Calculated properties

Fe2InSi (P4/mmm) | r2SCAN-L | density of states within about 0.2 eV of the Fermi energy: 0.832 states/eV per atom | Fermi velocity averaged over the Fermi surface: 2.644 10⁵ m/s | spin polarization around the Fermi energy: -42.55 % | largest atomic spin magnetic moment: 1.056 Bohr magnetons
Y2NiZn (P21/m), +0.8% uniaxial strain along [001] | GGA-PBEsol | density of states within about 0.2 eV of the Fermi energy: 0.852 states/eV per atom | E_strain: 0.084 meV/atom | σ (uniaxial, tension positive): 0.203 GPa
Ta7V (R-3m) | optB88-vdW | density of states within about 0.2 eV of the Fermi energy: 1.425 states/eV per atom
TiGa2 (Cmmm) | WC | density of states within about 0.2 eV of the Fermi energy: 0.408 states/eV per atom
L10 NbIr, -1% uniaxial strain along [001] | DFT-LDA | density of states within about 0.2 eV of the Fermi energy: 0.806 states/eV per atom | Fermi velocity averaged over the Fermi surface: 6.176 10⁵ m/s | σ (uniaxial, tension positive): -3.222 GPa
Zr2VNiGe2 (P-4m2) | DFT-LDA | density of states within about 0.2 eV of the Fermi energy: 0.946 states/eV per atom | spin polarization around the Fermi energy: 5.40 % | VRH shear modulus G: 76.73 GPa | Young's modulus (Voigt–Reuss–Hill average): 199.5 GPa | c11: 238.4 GPa | c12: 153.6 GPa
hcp aluminum, +1.6% uniaxial strain along [0001], other dimensions held | DFT-LDA | density of states within about 0.2 eV of the Fermi energy: 0.423 states/eV per atom | Fermi velocity averaged over the Fermi surface: 14.74 10⁵ m/s
Ti2WAl2 (C2/m) | r2SCAN meta-GGA | density of states within about 0.2 eV of the Fermi energy: 0.653 states/eV per atom
TaSiGe (P3112), -0.8% uniaxial strain along [0001] | GGA-PBEsol | density of states within about 0.2 eV of the Fermi energy: 0.347 states/eV per atom | E_strain: 1.301 meV/atom | σ (uniaxial, tension positive): -3.557 GPa
Y2Ru3Cu (R-3m) | DFT-LDA | density of states within about 0.2 eV of the Fermi energy: 1.079 states/eV per atom
Sc5Bi4Te (Immm) | GGA-PBEsol | density of states within about 0.2 eV of the Fermi energy: 0.308 states/eV per atom
ScZrBi (I4/mmm), -4.5% biaxial strain in the (110) plane | GGA-PBEsol | density of states within about 0.2 eV of the Fermi energy: 0.950 states/eV per atom | E_strain: 62.67 meV/atom | direction-averaged in-plane stress σip (positive for tension): -10.34 GPa
Mg4Pd3In (P4/mmm), -2.4% uniaxial strain along [001] | r2SCAN meta-GGA | density of states within about 0.2 eV of the Fermi energy: 0.323 states/eV per atom
TaV2Ge2 (P4/mbm), +2% uniaxial strain along [100] | LAK | density of states within about 0.2 eV of the Fermi energy: 0.627 states/eV per atom | E_strain: -1.872 meV/atom | σ (uniaxial, tension positive): 0.727 GPa
Ba2Pt4CuGe3 (P-4m2) | GGA-PBEsol | density of states within about 0.2 eV of the Fermi energy: 0.584 states/eV per atom
Nb3Os (P4/mmm) | v2-sregTM | density of states within about 0.2 eV of the Fermi energy: 0.491 states/eV per atom | Fermi velocity averaged over the Fermi surface: 5.987 10⁵ m/s
PtNi2Cu2Al5 (P4mm) | r2SCAN-L | density of states within about 0.2 eV of the Fermi energy: 0.304 states/eV per atom
nickel germanide (F-43m) | DFT-LDA | density of states within about 0.2 eV of the Fermi energy: 0.504 states/eV per atom | Fermi velocity averaged over the Fermi surface: 8.104 10⁵ m/s | total energy with respect to the P213 structure: 532.2 meV/atom
VAu (P21/m) | HSE06 hybrid DFT (remark: doubtful) | density of states within about 0.2 eV of the Fermi energy: 0.508 states/eV per atom | Fermi velocity averaged over the Fermi surface: 5.456 10⁵ m/s
URh2Ge2 (P4/nmm) | PBEsol+SOC (remark: not the ground state; doubtful) | density of states within about 0.2 eV of the Fermi energy: 1.520 states/eV per atom | largest atomic spin magnetic moment: 1.183 Bohr magnetons | maximum magnitude of the site-projected orbital moment: 1.944 Bohr magnetons
PtAu4Cu3 (Pmmm), on the lattice of NiAu4Cu3 | HSE06 hybrid DFT | density of states within about 0.2 eV of the Fermi energy: 0.249 states/eV per atom
TiRu2MoN4 (P-3m1), at 9 GPa | r2SCAN meta-GGA | density of states within about 0.2 eV of the Fermi energy: 0.769 states/eV per atom
Cd3In (Pm-3m), +2.4% biaxial strain in the (001) plane, other dimensions held | PBEsol+D3(BJ) | density of states within about 0.2 eV of the Fermi energy: 0.379 states/eV per atom | Fermi velocity averaged over the Fermi surface: 13.22 10⁵ m/s
MoAu5 (P-62m) | r2SCAN meta-GGA | density of states within about 0.2 eV of the Fermi energy: 0.406 states/eV per atom | spin polarization around the Fermi energy: 7.35 % | VRH shear modulus G: 43.31 GPa | Young's modulus (Voigt–Reuss–Hill average): 119.6 GPa | c11: 247.2 GPa | c12: 147.7 GPa